Computed values

Hf3C2N [P-3m1]; HSEsol+SOC; electronic density of states near the Fermi level (within about 0.2 eV) 0.125 states/eV per atom
TaPd2Al [P4/mmm], -1% biaxial strain in the (001) plane; LDA; atomic volume 14.4 A^3/atom
Li2ZnI4 [Cmmm]; r2SCAN+D3(BJ); reciprocal of the direction-averaged inverse hole effective mass 0.708 m0
Mn3PdPt2Ni6 [C2/m]; PBEsol; formation energy per atom -0.16 eV/atom